First-principles data

1. orthorhombic Bi3O4Se2Y [Amm2, #38]: DFT-PBEsol hole mass (harmonic mean over directions) 0.500 m_e, shear modulus (Hill average) 36.93 GPa, Young's modulus (Hill average) 96.78 GPa, highest zone-centre vibration of the computed cell 520.3 cm⁻¹, energy of mixing from Bi2O2Se and Y2O2Se in the I4/mmm structure 7.113 meV/atom, Poisson's ratio (Hill average) 0.310
2. rhombohedral Ba3Lu4O9 [R32, #155]: r2SCAN+D3(BJ) mean electronic relative permittivity 4.023, long-wavelength refractive index (mean over directions) 2.006, birefringence (extraordinary less ordinary index) 0.043
3. orthorhombic CoITe [Pmmn, #59], +2.4% uniaxial strain along [100]: DFT (LDA) volume 25.3 Å³/atom
4. CuZn2Ge [Pmm2]: DFT-PBEsol density of states within about 0.2 eV of the Fermi level 0.301 states/eV per atom, mean Fermi velocity 9.218 10⁵ m/s, Drude plasma energy (mean over directions) 8.014 eV, resistivity times mean free path, ρλ (mean over directions) 8.494 10⁻¹⁶ Ω m²